Calculated properties

- Al<sub>4</sub>PAs<sub>2</sub>Sb [Pmm2, #25], +0.5% strain applied along the [001] axis: HSE06@PBE computed smallest direct gap 1.625 eV